{"formula": "substrate-free HfO2 film 6 cation layers thick, cut parallel to the (100) plane of the monoclinic P21/c crystal", "case": "added O coverage of 2 per 27 Å² on each face, bound as peroxide", "xc": "HSE06 on r²SCAN+rVV10 geometries", "remark": "not checked against measurements", "surface energy (mean of both faces, relative to the crystal and free O2 at 0 K) [J/m2]": 2.31, "energy relative to the bulk monoclinic (P21/c) phase and free O2 at 0 K [meV per cation]": 652.7, "energy change from the bare film (per O added as a peroxide, taking up O2, negative if favorable) [eV]": 0.412, "magnitude of the difference between its faces' vacuum levels [eV]": 0.01, "change in ionisation energy from the bare film (from the bulk band edge, mean of both faces) [eV]": 1.56}
{"formula": "substrate-free ZrO2 film 6 cation layers thick, cut parallel to the (010) plane of the monoclinic P21/c crystal", "case": "added O coverage of 2 per 27 Å² on each face, bound as peroxide", "xc": "r²SCAN on r²SCAN+rVV10 geometries", "remark": "not checked against measurements", "surface energy (mean of both faces, relative to the crystal and free O2 at 0 K) [J/m2]": 1.45, "energy relative to the bulk monoclinic (P21/c) phase and free O2 at 0 K [meV per cation]": 404.5, "energy change from the bare film (per O added as a peroxide, taking up O2, negative if favorable) [eV]": 0.053, "magnitude of the difference between its faces' vacuum levels [eV]": 0.01}
{"formula": "polar o-phase (Pca21) Hf0.5Zr0.5O2 (011) film with 6 layers of metal ions and vacuum on both sides", "case": "c-axis polarization, plane-by-plane Hf/Zr alternation, 1 extra F⁻ on the + surface and as many F in place of O on the − surface per 37 Å² cell", "xc": "PBEsol on r²SCAN+rVV10 geometries", "remark": "not checked against measurements", "surface energy (mean of both faces, relative to the crystal and free HF and H2O at 0 K) [J/m2]": 0.91, "energy relative to the bulk monoclinic (P21/c) phase and free HF and H2O at 0 K [meV per cation]": 410.5, "energy of the crystal that it was cut from relative to the bulk monoclinic (P21/c) phase [meV per cation]": 55.2, "energy change from the bare film (per pair of charges put on the faces, taking up HF and giving off H2O, negative if favorable) [eV]": -3.928, "vacuum level at the polarization's positive face minus that at its negative face [eV]": 1.77}